With DFT (PBE), we obtain for CuS (P42/mmc) a lowest optical phonon at the zone centre (negative if imaginary) of 121.2 cm⁻¹.

With HSE06@PBE, we obtain for AlO3Y (R-3c) (applied [0001]–[1-100] shear of +2.25%) a calculated smallest direct gap of 6.922 eV.

Calculations on BaTi2O5 (C2/m) (-3% biaxial strain in the (001) plane) with DFT (r2SCAN) yield a hole mass (harmonic mean over directions) of 5.550 m_e.

With HSEsol, we obtain for TiSnS4 (P-3m1) (at 3 GPa) (remark: doubtful: the step to a band edge, which was taken from another method's bands, may not hold here) a calculated band gap of 0.60 eV.